Calculated properties

Q: What does HSE06 with spin-orbit coupling give for rhombohedral SrGeN2 (space group R-3m)?
A: The Eg,dir − Eg (HSE06+SOC) is 0.00 eV and the Eg(HSE06) − Eg(HSE06+SOC) is 0.00 eV.

Task: estimate the HSE06 with spin-orbit coupling result for monoclinic Sn2SeS (space group P21/m).
Answer: Eg,dir − Eg (HSE06+SOC) 0.31 eV and Eg(HSE06) − Eg(HSE06+SOC) 0.02 eV

Q: What does HSE06 with spin-orbit coupling give for rock-salt strontium polonide?
A: The Eg,dir − Eg (HSE06+SOC) is 0.21 eV and the Eg(HSE06) − Eg(HSE06+SOC) is 0.84 eV.

Q: What does HSE06 with spin-orbit coupling give for tetragonal CdAl2SiAs4 (space group I-42m)?
A: The Eg,dir − Eg (HSE06+SOC) is 0.01 eV and the Eg(HSE06) − Eg(HSE06+SOC) is 0.10 eV.

Q: What does HSE06 with spin-orbit coupling give for tetragonal Tl2HgGeSe4 (space group I-42m)?
A: The Eg,dir − Eg (HSE06+SOC) is 0.00 eV and the Eg(HSE06) − Eg(HSE06+SOC) is 0.22 eV.

Task: estimate the HSE06 with spin-orbit coupling result for AgAuBr2 (space group C2/m).
Answer: Eg,dir − Eg (HSE06+SOC) 0.42 eV and Eg(HSE06) − Eg(HSE06+SOC) 0.04 eV

Q: What does HSE06 with spin-orbit coupling give for cubic thallium tantalum selenide (Tl3TaSe4) (space group I-43m)?
A: The Eg,dir − Eg (HSE06+SOC) is 0.11 eV and the Eg(HSE06) − Eg(HSE06+SOC) is 0.43 eV.

Task: estimate the HSE06 with spin-orbit coupling result for trigonal cadmium tin telluride CdSn4Te5 (space group P3m1).
Answer: Eg,dir − Eg (HSE06+SOC) 0.00 eV and Eg(HSE06) − Eg(HSE06+SOC) 0.17 eV